Calculated properties

formula; space group; system; method; remark; result
orthorhombic BiGa4Sb3; Pmn21; -; r2SCAN; -; "theoretical density 5.99 g/cm3; energy relative to the most stable decomposition products 16 meV per atom; cohesive energy 2.83 eV atom⁻¹; DOS(E_F) 0.00 per eV per atom"
tetragonal AgAlTe2 (silver aluminum ditelluride); P-4m2; temperature: 300; r²SCAN+rVV10; -; κ_L along c at 300 K (r2SCAN-BTE) 1.62 W/(m K)
tetragonal Al4PtCo3; P4/mmm; gap: HSE06; an index that was given by hand; with an index that was given by hand; "mask's best-focus shift between two pitches 11.5 nm; thickness needed to block 193 nm light to OD 3 55 nm; image contrast of the mask's dense lines 93.4 %; film refractive index at 193 nm 1.20; thin-film extinction coefficient (k) at λ = 193 nm 2.01"
trigonal In2Ni2Ti; P-3m1; -; G0W0 from r²SCAN; -; "G0W0 electron lifetime at 2 eV 2.7 fs; electron inelastic mean free path λ at 2 eV in the G0W0 approximation 1.4 nm; electron inelastic mean free path λ at 5 eV in the G0W0 approximation 1.1 nm; G0W0 quasiparticle lifetime of holes 2 eV below the Fermi level 9.5 fs; G0W0 hole inelastic mean free path at 2 eV 1.2 nm"
orthorhombic Re2WZrN6; Amm2; -; r2SCAN; -; heat of formation -0.76 eV atom⁻¹
rhombohedral Hf3Cu4O8; R-3m; -; r²SCAN+U; -; "theoretical density 7.28 g/cm3; energy relative to the most stable decomposition products 184 meV per atom"
cubic NiGeS; P213; temperature: 600, bands: hse06, carriers: holes, doping: 19; perturbation theory (r²SCAN); -; ε_∞ used in AMSET 29.2
orthorhombic Ga2Ni2CoGe; P212121; -; r2SCAN; -; "theoretical density 8.79 g/cm3; energy relative to the most stable decomposition products 40 meV per atom; cohesive energy 4.20 eV atom⁻¹; DOS(E_F) 0.29 per eV per atom"
hexagonal Mo2Ga3S7; P-6; -; r²SCAN+rVV10; -; "theoretical density 4.19 g/cm3; energy relative to the most stable decomposition products 15 meV per atom; cohesive energy 4.42 eV atom⁻¹"
spinel ZnFe2O4; Fd-3m; temperature: 300; r²SCAN+U; -; "4-phonon to total scattering rate ratio τ_4ph⁻¹/τ_tot⁻¹ for heat-carrying modes (phonon BTE, r2SCAN+U, 300 K) 5.9 %; mean free path at which the normalized cumulative κ_ph reaches 0.5 at 300 K in r²SCAN+U BTE calculations 166.1 nm"
CaCoN; P42/mmc; double counting: following, bands: r2scan, kelvin: 600; r²SCAN+DMFT at 600 K; -; "sensitivity of the electrical resistivity to a factor-of-ten decrease in the assumed scattering rate 21 %; thermoelectric power factor S²σ of the paramagnetic phase at 600 K from DMFT 0.3 μW/(cm K²); κ_e(600 K) from paramagnetic DMFT 8.9 W/(m K)"
rhombohedral CrGaSe2; R-3m; -; r2SCAN; -; heat of formation -0.56 eV atom⁻¹
orthorhombic In2Cu2Pd5; Cmmm; -; r2SCAN; -; total magnetic moment per atom 0.00 Bohr magnetons per atom
Ti3Ta2V4WO20; Cmmm; -; r²SCAN+U with the gap of HSE06, with independent particles; -; "thin-film extinction coefficient (k) at λ = 193 nm 1.22; film refractive index at 193 nm 2.20"
orthorhombic Nb4BiKO4F16; Pnn2; -; r²SCANh, of the electrons alone, at long wavelengths; -; "refractive index 1.568; optical birefringence 0.177"
hexagonal MnSr8Ge; P63/mmc; -; r2SCAN; -; total magnetic moment per atom 0.00 Bohr magnetons per atom
trigonal Nb2C (niobium hemicarbide); P-3m1; spin-orbit: if heavy; r2SCAN; -; "lowest principal value of ρ_e-ph at 300 K from r2SCAN with any correction for spin-orbit interaction 20.88 μΩ cm; ratio of worst-direction to best-direction resistivity in r2SCAN, after any SOC correction 1.21; electrical resistivity due to phonon scattering at 77 K in the Ziman approximation, using r2SCAN with any correction for spin-orbit interaction 2.54 μΩ cm; relative increase in electron-phonon resistivity with temperature at 300 K in r²SCAN (spin-orbit correction included, if any) 0.415 % per K; τ_Drude (300 K, r2SCAN, SOC-corrected where applicable) 21.4 fs; r²SCAN intraband plasma frequency with spin-orbit coupling correction, if any 3.12 eV"
orthorhombic WDyN3; Pna21; -; r²SCAN with independent particles and G0W0's gap; -; "spread in the absorption edge across light polarizations 0.06 eV; IPA optical dielectric constant 10.88; theoretical maximum solar cell efficiency for a film 500 nm thick 17.6 %; absorption coefficient at 589 nm 0.25 per μm"
Mg3GeSb4(BF4)4F18; R-3; -; r²SCAN+rVV10; -; "shear modulus 14 GPa; elastic modulus 36 GPa"
Cs2SeO3; P-3m1; -; r2SCAN; -; computed band gap 4.63 eV
cubic Be2Au; Fd-3m; -; r2SCAN; -; "rms electron velocity at the Fermi level 11.58 10⁵ m/s; ħω_p,a 6.24 eV; b-axis plasma frequency 6.24 eV; Drude plasma frequency for E ∥ c 6.24 eV"
AlMoReO6; P42nm; -; HSE06; -; computed band gap 0.13 eV
rhombohedral SnGeTeS; R3m; -; r²SCAN+rVV10; -; B_0 37 GPa
orthorhombic GaIn4P5; Cmc21; -; HSE06; -; average volume per atom 24.5 A^3/atom